Computed values

compound  symmetry  functional  spectral width of the indefinite-permittivity range [eV]  ⟨ε2^inter⟩ (800–2500 nm)
BaSr3Mg8  R3m  r2SCAN  0.00  39
monoclinic Ba₃Ag₂Zn₄  C2/m  r2SCAN  0.00  36
monoclinic Mo₂Rh₂Pt  C2/c  r2SCAN  0.00  73
orthorhombic La₂Ni₄Ga₃  Cmce  r2SCAN  0.00  42
hexagonal Nb₄AuGeC₂  P6̄m2  r2SCAN  0.00  47
orthorhombic LaRh  Pnma  r2SCAN  0.00  39
monoclinic Sr₂Ca₂Ga₃  C2/m  r2SCAN  0.00  28
orthorhombic Ba₃Pt₂Ga₉  Immm  r2SCAN  0.00  32
SrPd4P2  Cmmm  r2SCAN  0.00  36
tetragonal BaLaNiO₄  I4mm  r²SCAN+U  0.46  3.4
orthorhombic Zr₃Co₃Zn  Cmcm  r2SCAN  0.00  46
monoclinic Ta₃NbRu  C2/m  r2SCAN  0.00  58
monoclinic Y₆AsN₂S₂  C2/m  r2SCAN  0.00  17
orthorhombic ScAu₂Sn  Cmcm  r2SCAN  0.00  35
tetragonal TiTaNbRh  P4mm  r2SCAN  0.00  60
monoclinic V₂Mo₈Al  C2/m  r2SCAN  0.00  72
Sr2Pd4Ga3Ge  P-4m2  r2SCAN  0.00  45
hexagonal SrMg₆In₄  P6̄m2  r2SCAN  0.00  49
LaAuInGa2  Imm2  r2SCAN  0.00  40
trigonal Ca₃ScAl₈  P3m1  r2SCAN  0.00  41
tetragonal La₅Ni₂Te  I4/mcm  r2SCAN  0.00  43
orthorhombic MgCu₅Al₇  Imm2  r2SCAN  0.00  62
Ca2Pt2Au  Immm  r2SCAN  0.00  23
Sr3Cu2Zn4  C2/m  r2SCAN  0.00  41